Calculated properties

## orthorhombic NiHfAs2 (Pnma), (001) surface, 19.4 Å slab
DFT-LDA results
workfunction: 5.02 eV

## B11 TiAu, Cu_{Ti}, 1 out of 16
r2SCAN meta-GGA results
unit-cell parameter a: 3.328 Å
unit-cell parameter c: 6.047 Å
average bond length at the dopant site (14 nearest neighbors): 2.968 Å
change in average atomic volume: -0.487 %

## trigonal RhCo (P3m1), Ni_{Co} (site 6 of 7), 14.3% Ni doping
r2SCAN meta-GGA results
DOS within ~0.4 eV of E_F: 1.021 states/eV per atom
spin polarization near the Fermi level: -26.76 %
net μ_spin per cell: 15.39 μ_B
maximum atom-resolved spin moment: 2.164 μ_B

## Sn2TeSe6, Te_{Sn}× in a sheet, 27-atom supercell, referenced to the pure elements
HSE06 hybrid DFT results
energy of formation: 1.46 eV

## tetragonal Mg2SnSiAs4 (I-4)
HSE06 hybrid DFT results
density ρ: 4.046 g/cm3
⟨d_NN⟩: 2.455 Å
unit-cell parameter a: 5.988 Å
unit-cell parameter c: 11.33 Å
avg. distance from Si to its 4 NNs: 2.358 Å
avg. distance from Sn to its 4 NNs: 2.610 Å

## PdAuAg, thin film exposing the (100) face, film thickness ~9 Å, plane indexed on the ordered lattice, Mg replacing the outermost Ag atoms
r2SCAN meta-GGA results
workfunction: 4.49 eV

## orthorhombic Pd5Sn (Cmme), (110) surface, 6.8 Å slab
WC results
workfunction: 5.04 eV

## hexagonal WRh3 (P6_3/mmc), Mg_{W}, 1 out of 6
r2SCAN meta-GGA results
substitution energy: -0.32 eV

## trigonal Cu4Al (P-3m1), (10-11) surface, 9.0 Å slab
vdW-DF3-opt1 results
remark: doubtful: it includes the strain energy of another functional's geometry
E_surf: 1.51 J m⁻²

## monoclinic Pb3CdSnTe5 (Cm)
DFT (PBEsol) results
remark: doubtful: it relaxed to a cell whose proportions differ from the given one's by over 8%
elastic modulus C13: 37.47 GPa
elastic modulus C33: 66.21 GPa
elastic modulus C44: 26.14 GPa
ν_H: 0.311
polycrystalline longitudinal elastic wave velocity v_l: 3.088 km/s
shear sound speed (polycrystalline): 1.617 km/s

## L11 PtCu, Au_{Pt}, 1 out of 16
HSE06 hybrid DFT results
remark: doubtful
substitution energy: 0.49 eV

## tetragonal MoIr3Al2 (P4/mmm)
MACE-MPA-0 (machine-learned potential) results
lowest zone-centre optic mode frequency (negative when imaginary): 84.22 cm^-1

## h-ditungsten trinitride
r2SCAN meta-GGA results
DOS within ~0.4 eV of E_F: 0.349 states/eV per atom

## cubic Hg3ZnS4 (P-43m)
HSE06 hybrid DFT results
computed maximum bandgap in the neighbourhood of the Fermi energy: 1.036 eV
computed E_gap (HOMO-LUMO): 1.036 eV

## cubic MgTiAuAg (F-43m), (110) surface, 9.1 Å slab
r2SCAN meta-GGA results
computed band gap: 0.00 eV

## tetragonal Nb3Au2 (I4/mmm)
MS2 results
DOS within ~0.4 eV of E_F: 0.649 states/eV per atom